ZnO, Zn-site vacancy complexed with S at the O position, charge +1, spin 1/2, about C1 symmetry, nucleus: Zn with 4 O at 1.94 to 1.98 Å, 3.57 Å from the atom with the most spin by r²SCAN on HSE06 geometries (remark: the sign means little, as η is near 1) => quadrupole coupling eQVzz/h of ⁶⁷Zn -4.04 MHz